Relaxed structures from a DFT study of Pd on Ti's site in TiO2 (P42/mnm)

They can include metastable forms, forms that only their symmetry keeps from distorting, and reference structures, such as a clean host or a free molecule. Many lattices were held, and may come from another functional. Learned potentials proposed many of the starting structures, and made any amorphous part.

A supercell with the defect (96 O, 1 Pd and 47 Ti atoms, charge -1, net moment 1 μB), relaxed in HSE06:
144
Lattice="0 9.1924 8.8595 9.1924 0 -8.8595 0 9.1924 -8.8595" pbc="T T T"
O 7.777 7.778 -14.76
Ti 9.186 9.185 -14.811
O 8.301 5.49 -13.289
O 5.491 8.302 -13.289
O 8.296 10.09 -13.273
Ti 6.912 11.485 -13.28
Ti 9.179 4.568 -11.813
O 7.788 7.787 -11.805
Ti 4.572 9.172 -11.812
Ti 9.191 9.189 -11.834
O 6.003 10.6 -11.814
O 7.786 12.383 -11.813
Ti 6.895 11.475 -10.354
O 8.3 5.488 -10.332
Ti 6.9 6.892 -10.339
O 5.487 8.3 -10.332
O 3.714 10.093 -10.342
O 8.295 10.089 -10.331
O 5.492 12.893 -10.346
O 8.293 14.672 -10.342
O 7.795 3.182 -8.859
Ti 4.595 4.596 -8.859
O 5.999 6 -8.859
O 3.182 7.796 -8.859
O 7.788 7.788 -8.86
Ti 4.616 9.202 -8.858
O 5.997 10.597 -8.86
O 7.787 12.388 -8.859
Ti 4.6 13.789 -8.86
Ti 9.159 13.753 -8.857
Ti 6.89 2.319 -7.4
O 5.491 3.701 -7.388
O 3.701 5.491 -7.388
O 8.3 5.489 -7.387
Ti 2.306 6.873 -7.392
Ti 6.892 6.892 -7.377
O 5.487 8.3 -7.387
O 3.713 10.092 -7.377
O 8.295 10.089 -7.389
Ti 2.302 11.497 -7.391
Ti 6.896 11.475 -7.367
O 5.492 12.892 -7.374
O 8.292 14.671 -7.377
Ti 6.877 16.08 -7.394
O 8.275 0.916 -7.313
O 0.917 8.275 -7.313
O 5.994 1.405 -5.903
O 3.192 3.193 -5.916
O 7.788 3.199 -5.903
Ti 4.601 4.597 -5.886
Ti 9.185 4.584 -5.904
O 1.404 5.994 -5.903
O 6 6 -5.917
O 3.199 7.788 -5.903
O 7.787 7.788 -5.914
Ti 4.563 9.172 -5.906
O 1.415 10.608 -5.901
O 6.003 10.6 -5.906
O 3.205 12.396 -5.879
O 7.786 12.383 -5.906
Ti 4.592 13.78 -5.912
O 5.989 15.181 -5.879
Ti 2.308 2.306 -4.415
O 5.492 3.702 -4.444
O 3.701 5.492 -4.443
O 8.302 5.492 -4.431
Ti 2.285 6.9 -4.413
Ti 6.902 6.899 -4.418
O 0.897 8.294 -4.413
O 5.492 8.302 -4.43
O 3.701 10.083 -4.429
O 8.296 10.09 -4.445
Ti 2.297 11.487 -4.438
Ti 6.904 11.477 -4.44
O 0.891 12.894 -4.429
O 5.492 12.894 -4.416
O 3.701 14.683 -4.417
Ti 6.885 16.082 -4.44
O 3.204 3.204 -2.981
O 1.407 6.002 -2.953
O 5.989 5.989 -2.981
O 3.191 7.786 -2.954
O 7.778 7.778 -2.959
Ti 4.622 9.202 -2.954
O 5.994 10.598 -2.957
O 7.788 12.391 -2.956
Ti 0.018 13.809 -2.951
Ti 4.592 13.787 -2.974
O 1.405 15.186 -2.957
O 3.199 16.981 -2.958
Ti 4.604 4.606 -2.948
O 1.406 10.598 -2.946
O 3.193 12.386 -2.943
O 5.999 15.193 -2.944
Ti 2.316 2.311 -1.46
O 0.901 3.713 -1.483
O 3.702 5.493 -1.486
Ti 2.293 6.902 -1.485
Ti 6.891 6.888 -1.464
O 0.898 8.296 -1.471
O 5.48 8.293 -1.483
O 3.705 10.085 -1.473
O 8.276 10.11 -1.545
Ti 2.299 11.491 -1.477
Ti 6.877 11.507 -1.462
O 0.893 12.897 -1.473
O 5.491 12.894 -1.472
O 3.701 14.685 -1.472
Ti 2.308 16.068 -1.452
O 0.918 17.469 -1.546
Pd 0 0 0
O 1.492 1.491 0
O 3.222 3.222 -0.001
Ti 0.027 4.628 0.001
O 1.406 5.996 -0.001
O 5.971 5.972 0
O 7.701 7.702 0.001
O 3.196 7.788 0
Ti 0 9.19 0.001
Ti 4.574 9.182 -0.001
O 1.405 10.598 0
O 6.01 10.591 0
O 3.193 12.387 -0.001
O 1.399 15.205 0
O 0.901 3.714 1.483
O 3.701 5.492 1.486
Ti 2.303 6.906 1.499
O 0.897 8.296 1.471
O 5.48 8.293 1.483
O 3.705 10.086 1.473
Ti 2.291 11.493 1.484
O 0.893 12.897 1.472
O 1.404 10.598 2.944
O 1.407 6.002 2.953
O 3.19 7.785 2.953
Ti 0.006 9.194 2.976
Ti 4.627 9.221 2.954
Ti 0.005 13.81 2.956
Ti 2.29 6.908 4.426
O 0.898 8.295 4.413
O 3.702 10.084 4.429
O 0.891 12.894 4.429
O 1.415 10.607 5.9
Ti 0.009 9.206 5.955
